DFT results

| Compound | Space group | Case | Functional | Third- to second-order force ratio F3/F2 in percent at classical thermal displacements | Four-phonon share of heat-carrying phonon scattering in per cent | Percentage of lattice thermal conductivity from wave-like tunnelling |
|---|---|---|---|---|---|---|
| Ta3B2 | P4/mbm, #127 | evaluated at temperature T = 600 K | r²SCAN | 12 | 24 | 0.00 |